Computed values

InAlAs2/amorphous SiO2 interface by r²SCAN (remark: a learned potential made the glass; this method failed its lab check) -> dielectric layer mass density 2.308 g/cm³, ε_inf (insulator) 2.179
SiGe/amorphous Si0.9P0.1O2.05 interface by r²SCAN (remark: a learned potential made the glass; this method failed its lab check) -> dielectric layer mass density 2.261 g/cm³, ε_inf (insulator) 2.149
Si/amorphous GaO1.29N0.14 interface by r²SCAN (remark: a learned potential made the glass; this method failed its lab check) -> dielectric layer mass density 5.039 g/cm³, ε_inf (insulator) 3.616
GaAs/amorphous B0.6Ti0.4O1.7 interface by r²SCAN (remark: a learned potential made the glass; this method failed its lab check) -> dielectric layer mass density 2.313 g/cm³, ε_inf (insulator) 2.945
GaN/amorphous Zr0.8Ti0.2O2 interface by r²SCAN (remark: a learned potential made the glass) -> dielectric layer mass density 4.860 g/cm³, ε_inf (insulator) 4.546
1L-WSe2/amorphous Hf0.7Al0.3O1.85 interface by r²SCAN (remark: a learned potential made the glass; this method failed its lab check) -> dielectric layer mass density 7.587 g/cm³, ε_inf (insulator) 3.760
amorphous Al2Ti2O7 on GaN by r²SCAN (remark: a learned potential made the glass) -> dielectric layer mass density 3.139 g/cm³, ε_inf (insulator) 3.646
3C-SiC/amorphous Si0.8Hf0.2O1.71N0.19 interface by r²SCAN (remark: a learned potential made the glass; this method failed its lab check) -> dielectric layer mass density 3.435 g/cm³, ε_inf (insulator) 2.557